Computed values

compound & space group & case & functional & remark & formation energy [eV] \\
\hline
PdSn₆Bi₂ & P31m, no. 157 & V_Bi⁰, 27-atom cell, chemical potentials of the pure elements & PBEsol & - & 0.51 \\
YCuSi & P6̄m2, no. 187 & Cu_Y⁰, 36-atom cell, chemical potentials of the pure elements & PBEsol & doubtful: it relaxed to a cell whose proportions differ from the given one's by over 8% & 3.49 \\